Computed values

cubic CdMg3Te4 (P-43m), substitutional hafnium impurity at the magnesium site, alloy with an ordered atomic arrangement; r2SCAN+rVV10 (remark: this charge state isn't settled); closest hafnium–tellurium distance, charge state 0 2.78 Å; off-center distance of the Hf dopant, charge state 0 0.45 Å